Simulation summary

We ran DFT-r2SCAN on a neutral Ni-on-Co antisite in CoNiAl2 (P21) (32-atom cell) and found that its D(E) averaged from about 0.4 eV below to about 0.4 eV above E_F is 0.625 states/eV per atom.
We ran DFT-PBE on LiPSe2 (Cc) and found that its calculated density is 3.691 g cm⁻³, its mean NN distance is 2.399 Å, its lattice parameter a is 12.33 Å, its length of lattice vector b is 5.580 Å, its lattice parameter c is 5.534 Å and its β (conventional cell) is 112.2 °.
When the trigonal Zn3S2Se (11-20) surface (P3m1, no. 156) (3.9 Å film) is calculated with DFT-PBE (remark: doubtful: it includes the strain energy of another functional's geometry), the E_surf is 0.27 J/m2.
We ran MACE-MPA-0 (machine-learned potential) on tetragonal YSiGeTaO8 (I-4m2, no. 119) and found that its incompressibility is 179 GPa.
We ran DFT-PBEsol on monoclinic CoPd (C2/m, no. 12) and found that its lattice parameter a is 8.806 Å, its length of lattice vector b is 2.648 Å, its lattice parameter c is 4.493 Å, its calculated density is 10.78 g cm⁻³, its mean NN distance is 2.503 Å and its β (conventional cell) is 103.4 °.
We ran DFT-PBE on a neutral C vacancy (site 2 of 2) in Hf5Al2C3 (R-3m) (30-atom cell) and found that its mean outward displacement of first-shell atoms from the defect site is 0.062 Å and its maximum displacement of a host atom from its unrelaxed position is 0.067 Å.
We ran SevenNet-0 (machine-learned potential) on tetragonal LaNi2Si2 (I4/mmm, no. 139) and found that its atomic volume is 16.3 A^3/atom.
We ran revPBE on a neutral Ga vacancy (next to 3 N) in trigonal Ga3AlN3As (P3m1, no. 156) (32-atom cell) and found that its D(E) averaged from about 0.4 eV below to about 0.4 eV above E_F is 0.144 states/eV per atom.
When an ultrathin sheet of orthorhombic NbMoSe4 (Pmma, no. 51) (4 layers) is calculated with PBE+D3(BJ) (remark: doubtful: the cell may not be fully relaxed), the WF is 5.54 eV.
We ran DFT-PBEsol on the tetragonal TiWRu2 (110) surface (P4/mmm, no. 123) (6.3 Å film) and found that its D(E) averaged from about 0.2 eV below to about 0.2 eV above E_F is 0.741 states/eV per atom.
When monoclinic Pt3CoSi4 (P21/m, no. 11) is calculated with SevenNet-0 (machine-learned potential), the G_Hill is 34.96 GPa, the Young's modulus (Voigt–Reuss–Hill average) is 98.08 GPa, the ω_max(Γ) of the simulation cell is 361.4 1/cm, the isotropic Poisson ratio (VRH) is 0.403, the longitudinal wave speed c_L in a polycrystal is 4.461 km s⁻¹ and the isotropic aggregate V_S is 1.800 km s⁻¹.
When an In dopant on a Si site in tetragonal SiC (silicon carbide) (I-4m2, no. 119) (under +0.5% of biaxial strain in the (001) plane, 1 in 16) is calculated with DFT (LDA) (remark: doubtful), the net spin magnetization integrated over the cell is 0.000 Bohr magnetons and the largest local spin magnetic moment μ_spin is 0.000 Bohr magnetons.
When a Ge dopant on a P site (next to 3 Al and 1 In) in trigonal In2AlP2As (P3m1, no. 156) (1 in 8) is calculated with RPBE+D3 (remark: doubtful: it includes the strain energy of another functional's geometry), the ΔE_sub is 1.56 eV.
In the lab, bulk MgO (NaCl type, Fm-3m) shows a band gap of 8.0 eV. When the (001) surface of MgO (Fm-3m) (4.3 Å film) is calculated with PW91, the computed band-gap energy is 3.32 eV.
We ran DFT-PBE on cubic RbCdF3 (rubidium cadmium trifluoride) (Pm-3m, no. 221) and found that its ω_max(Γ) of the simulation cell is 468.2 1/cm.
When a neutral O vacancy (site 1 of 4) in orthorhombic ZrGe3O8 (Pmmm, no. 47) (36-atom cell, from the pure elements) is calculated with DFT-PBE (remark: doubtful: it includes the strain energy of another functional's geometry), the defect formation enthalpy ΔH_f is 4.27 eV.